| Formula | Space group | Theory | Result | measured |
|---|---|---|---|---|
| ScNiSi3 | Cmmm | DFT (r2SCAN) | volume 15.1 Å³/atom | - |
| As4O4Cl12 | P-1 | DFT (r2SCAN) | net magnetic moment 0.00 μB/atom | - |
| PtAu5In2 | Pmm2 | DFT (r2SCAN) | volume 18.0 Å³/atom | - |
| Zr4Ag3 | I4/mmm | DFT (r2SCAN) | shear modulus 43 GPa; Young's modulus 113 GPa | - |
| B7O9F3 | C2 | DFT-PBE | net magnetic moment 0.00 μB/atom | - |
| VOF3 | Cmcm | r2SCAN+D4 | density 3.56 g/cm³ | VOF3 (phase not stated): density = 2.46 g/cm³ (292 K) |
| Ca2MnO3Cl | P4/nmm | DFT (r2SCAN) | volume 14.4 Å³/atom | - |
| Co2MnCrO6(OH)2 | P1 | DFT (r2SCAN) | net magnetic moment 0.00 μB/atom | - |